DFT results

* Cu(CH3N(CH3)CH2C(CH3)O)(dmap) adsorbed on Al-terminated θ-CuAl2(001), dmap: 1-dimethylamino-2-propoxide: RPBE//rev-vdW-DF2 (remark: the same calculation in rev-vdW-DF2 missed its lab check; a bond is so stretched that an adsorbate may be little more than its pieces; some starts fell apart, so it may be short-lived) energy of formation from Cu(s), CH4(g), H2O(g), NH3(g) and H2(g) 10.85 eV
* CH3O/CoSi2(110) with mixed Co/Si termination: optB88-vdW//rev-vdW-DF2 (remark: the same calculation in rev-vdW-DF2 missed its lab check) reaction energy to form it from the gases CH4, H2O and H2 -0.27 eV